| Formula | Space group | System | Theory | Result |
|---|---|---|---|---|
| ZnTe | P63/mmc, hexagonal | starting model isostructural with NiAs | LDA | DOS within ~0.2 eV of EF 0.288 states/eV per atom; Fermi velocity averaged over the Fermi surface 5.945 10⁵ m/s; energy relative to the P63/mmc phase 35.13 meV/atom |
| Pb2H2Cl4 | P21/c, monoclinic | - | LDA | hole eff. mass (directional harmonic avg.) 1.188 m₀ |
| SrAlBr6 | Fm-3m, cubic | - | r²SCAN | mean atomic volume 41.4 Å³ per atom |
| BaZnMnO4 | Fmm2, orthorhombic | - | HLE16 | maximum local spin moment 3.308 μB |
| SrLaF5 | P4/mmm, tetragonal | - | GGA-PBEsol | a-axis length 4.028 angstrom; lattice parameter c 6.091 angstrom; crystal density 5.403 g cm⁻³; ⟨dNN⟩ 2.473 angstrom |
| TlSe-type InGaTe2 | I4/mcm | - | PET-MAD-S 1.6 (machine-learned potential) | enthalpy of formation -0.37 eV per atom |
| Fe3CoPt4 | C2/m | - | MACE-MPA-0 (machine-learned potential) | isotropic shear modulus μ (Hill approximation) 92.53 GPa; Hill Young's modulus EH 242.5 GPa; isotropic Poisson ratio (VRH) 0.310; polycrystalline longitudinal elastic wave velocity vl 4.742 km/s; shear sound speed (polycrystalline) 2.486 km/s; Debye temperature from elastic constants 343.8 K |
| LaInH6 | R-3m | - | vdW-DF3-opt1 | enthalpy of formation -0.05 eV per atom |